DFT results

r²SCAN run on 4H-SiC, nearest-neighbor C_i–N_i pair, 4H polytype, charge +1, on the Si site with 4 C at 1.89 to 1.90 Å and the C site with 4 Si at 1.88 to 1.90 Å (remark: such values missed their lab check) finished: initial-state C 1s core-level shift (CLS) in binding energy vs. pristine bulk, mean over 2 atoms 3.5 Å from the defect centre = 0.32 eV, initial-state C 1s core-level shift (CLS) in binding energy vs. pristine bulk, mean over 2 atoms 3.9 Å from the defect centre = 0.55 eV
r²SCAN run on C (#227), nearest-neighbor B_C–O_C pair, charge +1 (remark: such values missed their lab check) finished: initial-state C 1s core-level shift (CLS) in binding energy vs. pristine bulk, mean over 3 atoms 2.0 Å from the defect centre = -0.49 eV, initial-state C 1s core-level shift (CLS) in binding energy vs. pristine bulk, mean over 3 atoms 2.1 Å from the defect centre = 3.03 eV, initial-state C 1s core-level shift (CLS) in binding energy vs. pristine bulk, mean over 3 atoms 2.6 Å from the defect centre = 1.11 eV, mean C 1s BE shift vs. defect-free bulk in the initial-state approximation (3 atoms 3.2 Å from the defect centre, lower-valued of 2 groups at this distance) = 0.40 eV, average initial-state C 1s core-level shift (CLS, binding-energy scale) from pristine bulk for 3 atoms in the shell 3.2 Å from the defect center, higher in value of the shell's 2 environments = 1.19 eV